crystal, case, method, remark, co-adsorption energy of both molecules before reaction (negative if bound) [eV], reaction energy (from the separated reactants to the separated products) [eV], "reaction energy (from the separated reactants to the adsorbed products, before desorption) [eV]", desorption energy of both gaseous products [eV]
"Cl/NH-terminated β-Si3N4(0001) (6.0 Cl/nm², 6.0 NH/nm²)", "etch step (*N)2(*NH)SiCl + HF(g) + H2O(g) → (*N)2(*NH)SiF + HCl(g) + H2O(g) (HF replacing Cl, with H2O as the proton's relay), cell area 1.50 nm²", HSE06-D3(BJ)//r²SCAN+rVV10 with a CCSD(T) cluster correction, not checked against measurements, -0.55, -0.56, -1.13, 0.57